Computed values

Crystal & Symmetry & Case & Theory & Remark & Result \\
\hline
K2BiIO6 & No. 225 & - & PBE0 & - & calculated energy band gap 3.23 eV \\
ScIr2Ga & No. 225 & biaxially strained by +2% in the (110) plane & SCAN+rVV10 & - & electronic density of states near the Fermi level (within about 0.2 eV) 0.117 states/eV per atom; E_strain 14.11 meV atom⁻¹; mean in-plane stress (negative in compression) 7.591 GPa \\
Ag4Ge2S2Te3Se & No. 1 & - & r2SCAN meta-GGA & doubtful: the gap is so narrow that the bands may be inverted & electron band mass 0.10 m₀ \\
Hg2ZnSeTe2 & No. 44 & - & SG4 & - & lowest zone-center optical phonon frequency (negative if imaginary) 17.45 1/cm \\
Ti2Nb3 & No. 166 & same cell size and shape as Ti2W3 & DFT (PBEsol) & - & electronic density of states near the Fermi level (within about 0.2 eV) 1.499 states/eV per atom; directionally averaged bare plasma frequency 5.569 eV; intraband plasma energy for polarisation parallel to the basal plane 5.797 eV; Drude plasma frequency for light polarized along c 5.083 eV; directionally averaged resistivity–mean free path product 6.614 10⁻¹⁶ Ω m²; product of resistivity and electron mean free path in the ab plane 6.016 10⁻¹⁶ Ω m² \\
MgZn3S2Se2 & No. 160 & uniaxially strained by +0.5% along [0001] & MACE-MPA-0 (machine-learned potential) & - & E_strain 0.167 meV atom⁻¹; uniaxial stress (tension positive) 0.470 GPa \\
ZnAl2SeS3 & No. 8 & - & DFT (PBEsol) & - & average ε_∞ 5.730; mean long-wavelength refractive index 2.394 \\
W2TiSiC4 & No. 156 & biaxially strained by -1% in the (0001) plane & PBEsol+DMFT & - & largest long-lived d-shell local moment in the paramagnetic state 0.086 μ_B; largest equal-time local magnetic moment of any d shell 1.479 μ_B; quasiparticle mass renormalization 1.016 \\
ScAlGe & No. 11 & - & r2SCAN meta-GGA & - & a-axis lattice constant 3.917 Å; b-axis lattice constant 5.521 Å; c lattice constant 5.331 Å; ρ 4.476 g/cm³; mean distance to the closest neighbouring atom 2.692 Å; average distance d_avg from Sc to the 9 nearest atoms 2.931 Å \\
Zr6AlC & No. 148 & - & DFT (PBEsol) & without LO-TO splitting & ω_max(Γ) 573 1/cm \\
ordered InSe0.75S0.25 & No. 160 & biaxially strained by +2% in the (0001) plane & DD-r2SCANH & - & calculated minimum direct band gap 1.150 eV \\
Mg2STe & R3m & - & DFT (PBEsol) & - & E_form -1.07 eV/atom \\
SrMnRhP2 & No. 119 & - & r2SCAN meta-GGA & without LO-TO splitting & ω_max(Γ) 397 1/cm \\
PdPt2Se6 & No. 148 & - & r2SCAN meta-GGA & doubtful: it includes the strain energy of another functional's geometry & E_form -0.40 eV/atom \\
Mg2Zn2S3Te & No. 156 & - & r2SCAN meta-GGA & without LO-TO splitting & ω_max(Γ) 402 1/cm \\
In8N5P3 & No. 156 & - & BEEF-vdW & - & volume per atom 19.8 A^3/atom \\
Hf3Ge3N8 & R-3m & +1.5% biaxial strain in the (11-20) plane & WC & - & calculated energy band gap 1.24 eV \\
CN & No. 58 & uniaxially strained by +0.5% along [010] & r2SCAN meta-GGA & - & volume per atom 6.2 A^3/atom \\
ordered Sn0.125Ge0.875 & No. 115 & - & HSE12 & - & volume per atom 24.2 A^3/atom \\
Ti2CuZn & No. 139 & - & PET-OMat-S (machine-learned potential) & - & E_form -0.13 eV/atom \\
LaIrAs & No. 109 & +2% equibiaxial strain in (100), other strain components zero & PET-MAD-S 1.6 (machine-learned potential) & - & E_strain 13.85 meV atom⁻¹; mean in-plane stress (negative in compression) 4.766 GPa \\
ordered Mg0.25Cd0.75Se & No. 215 & - & DFT (PBEsol) & - & volume per atom 27.6 A^3/atom \\
Ti3Zn2Ga & No. 123 & - & DFT-LDA & - & E_form -0.34 eV/atom \\
ScAgSe2 & P2/m & - & vdW-DF2 & - & hole effective mass (harmonic mean over directions) 0.306 m₀ \\